Simulation summary

Q: What does r²SCAN+SOC give for the Se(As) defect (next to 4 In) in In3Ga2As2Sb3 [C2, #5] (1 out of 6) (remark: doubtful: it includes the strain energy of another functional's geometry)?
A: The substitution energy E_sub is 0.1 eV.

Task: estimate the HISS+SOC result for the (010) surface of B4PAs2Sb [Cm] (5.1 Å film).
Answer: computed lowest direct band-gap energy E_dir 0.280 eV

Task: estimate the DFT-PBEsol result for the Nb(In)^× defect in NbV4In [F-43m, #216] (24-atom cell, chemical potentials of the pure elements).
Answer: defect formation enthalpy ΔHf -0.7 eV

Task: estimate the DFT-r2SCAN result for Tl2HgSe2 [Pbam, #55].
Answer: E_form -0.3 eV/atom

Task: estimate the DFT-HSE06 result for the V(Si)^× defect (5-fold site) in La2Ir4GeSi3 [P-4m2, #115] (supercell of 30 atoms).
Answer: DOS near EF (about ±0.4 eV) 0.377 states/eV per atom

Task: estimate the DFT-r2SCAN result for SnGe5 [P21/m, #11].
Answer: atomic volume 25 Å^3/atom

Task: estimate the PET-OMAD-S (machine-learned potential) result for HfTa2N [P4/nmm, #129] (remark: without LO-TO splitting).
Answer: maximum zone-center phonon frequency (no LO-TO splitting) 538 cm^-1

In experiments on Ca2SiO4 (β, P21/c), the formation enthalpy is -551.5 kcal/mol (298 K).
Q: What does DFT-r2SCAN give for Ca2SiO4 [C2/c, #15]?
A: The E_form is -3.3 eV/atom.

Q: What does r²SCAN+rVV10+SOC give for MgAu2Sn [P4/mmm]?
A: The DOS near EF (about ±0.4 eV) is 0.307 states/eV per atom.

Q: What does DFT-HSE06 give for a neutral Ag-on-Co antisite (site 1 of 3) in Nb2Co3Ag [Ama2] (36-atom cell)?
A: The DOS near EF (about ±0.4 eV) is 0.657 states/eV per atom.

Q: What does DFT-PBEsol give for the Cd(Zn) defect in Zn2Si3O8 [C2/m, #12] (1 out of 6)?
A: The computed largest energy gap near the Fermi level is 3.060 eV and the computed energy of the lowest unoccupied state relative to the highest occupied state is 3.060 eV.

Task: estimate the DFT-r2SCAN result for HfZrTi6Mn4 [I4/mmm, #139].
Answer: transverse elastic wave velocity in the polycrystal 2.699 km s⁻¹ and Debye characteristic temperature from elastic data 363.1 K

Q: What does PBEsol+D3 give for a sheet of monoclinic GaTe [C2/m] (1 layer)?
A: The CBM depth below vacuum is 3.6 eV.

Task: estimate the DFT-r2SCAN result for the Ca(Na) defect (site 1 of 2) in Na3Mg2BiO6 [C2/m, #12] (1 out of 12).
Answer: computed largest energy gap near the Fermi level 3.085 eV and computed energy of the lowest unoccupied state relative to the highest occupied state 0.000 eV

Q: What does DFT-PBEsol give for the (001) facet of Ti3MoC3 [Cmcm, #63] (10.7-Å-thick slab)?
A: The surface energy is 2.0 J m-2.

Q: What does DFT-r2SCAN give for the V(Ti)^× defect in Ti2FeIr2CuAl2 [P-4m2, #115] (supercell of 32 atoms)?
A: The average displacement of first-nearest-neighbor atoms away from the defect site is -0.046 Å and the maximum displacement of a host atom from its unrelaxed position is 0.288 Å.

Task: estimate the DFT-PBEsol result for As substituting for Cu in L12 PdCu3 [Pm-3m] (16.7% As).
Answer: DOS near EF (about ±0.4 eV) 0.378 states/eV per atom

Q: What does HSE12s give for the (100) facet of Sc2ZnAl2 [P4/mbm, #127] (13.1-Å-thick slab) (remark: doubtful: it includes the strain energy of another functional's geometry)?
A: The surface energy is 1.6 J m-2.

Q: What does SevenNet-0+D3(BJ) (machine-learned potential) give for the (100) facet of Hg4ZnS5 [I-4m2, #119] (8.1-Å-thick slab)?
A: The surface energy is 0.4 J m-2.

Task: estimate the DFT-r2SCAN result for a neutral O vacancy (4-fold site) in Cu2MoO5 [C2/m] (32-atom cell, from the pure elements).
Answer: defect formation enthalpy ΔHf 2.2 eV

Task: estimate the DD-r²SCANH result for the V(I)^× defect (site 1 of 4) in TlAlI4 [P21/c, #14] (supercell of 24 atoms).
Answer: computed largest energy gap near the Fermi level 3.077 eV, computed energy of the lowest unoccupied state relative to the highest occupied state 3.077 eV, net μ_spin per cell 1 μ_B and maximum site-projected spin moment 0.231 μ_B

Task: estimate the MS0 result for a free-standing 2D crystal of SrO4Cl2.
Answer: CBM depth below vacuum 1.5 eV

Task: estimate the DFT-PBEsol result for Sn substituting for In in La2ScInO6 [P21/c] (1 in 4).
Answer: computed largest energy gap near the Fermi level 3.148 eV and computed energy of the lowest unoccupied state relative to the highest occupied state 0.000 eV

Task: estimate the DFT-PBEsol result for Sn substituting for Nb in Zr2Nb3Fe [R-3m] (1 in 12).
Answer: DOS near EF (about ±0.4 eV) 0.898 states/eV per atom